Simulation summary

compound	symmetry	functional	spectral extent of optical hyperbolicity [eV]	mean interband ε″ (800–2500 nm)
V2RhPt intermetallic	P4/mmm	DFT (r2SCAN)	0.00	32
Sc5GeS5	C2/m	DFT (r2SCAN)	0.00	3.6
La3Zn8In3 intermetallic	Immm	DFT (r2SCAN)	0.00	49
ScMgCo	Cmcm	DFT (r2SCAN)	0.00	31
BaNi2Bi2 intermetallic	I4/mmm	DFT (r2SCAN)	0.07	24
Nb14MoPd intermetallic	P4/mmm	DFT (r2SCAN)	0.00	49
Ta5Nb7	Cmmm	DFT (r2SCAN)	0.00	13
KPt6AgB2 (potassium platinum silver boride)	P6/mmm	DFT (r2SCAN)	0.00	29
Ca3In3Ga8 intermetallic	Immm	DFT (r2SCAN)	0.00	45
YPtCuGe2 (yttrium platinum copper germanide)	I-4m2	DFT (r2SCAN)	0.00	23
TiVMoMn intermetallic	P4mm	DFT (r2SCAN)	0.00	48
Sr2Ge3Si	Fmmm	DFT (r2SCAN)	0.00	35
CaAl2 intermetallic	P6_3/mmc	DFT (r2SCAN)	0.11	15
Ca3Mg2Pd4 intermetallic	C2/m	DFT (r2SCAN)	0.00	25
GdScZn4 intermetallic	P6/mmm	DFT (r2SCAN)	0.00	30
CaLa2Au3 intermetallic	P4/mmm	DFT (r2SCAN)	0.00	30
MgAg3Al2 intermetallic	P6_3/mmc	DFT (r2SCAN)	0.00	47
Sr2PtAu3In4 intermetallic	P-4m2	DFT (r2SCAN)	0.00	41
Ca2MgCu4Ga3 intermetallic	P-4m2	DFT (r2SCAN)	0.00	35
Nb4VW5 intermetallic	P4/mmm	DFT (r2SCAN)	0.00	28
Sc2AgAl9 intermetallic	P4/mmm	DFT (r2SCAN)	0.00	50
ThZn2 intermetallic	P6/mmm	DFT (r2SCAN)	0.00	32
Tl4TeSe5	I4/m	r2SCAN+rVV10	0.26	25
CaMgAu4Sn2 intermetallic	R-3m	DFT (r2SCAN)	0.00	60
La2Pt4InSi3 (lanthanum platinum indium silicide)	P-4m2	DFT (r2SCAN)	0.00	34
Zr6IrPd5 intermetallic	Immm	DFT (r2SCAN)	0.00	45
AgTaS2 (silver tantalum sulfide)	P6_3/mmc	DFT (r2SCAN)	0.09	8.0
ZrRh3Al2	P4/mmm	DFT (r2SCAN)	0.00	22
NbAgZn2 intermetallic	P4/mmm	DFT (r2SCAN)	0.00	28
ScPd14Au	P4/mmm	DFT (r2SCAN)	0.00	52
CuZn4Al intermetallic	Fmmm	DFT (r2SCAN)	0.00	58
Ni6ZnAl	P-6m2	DFT (r2SCAN)	0.00	52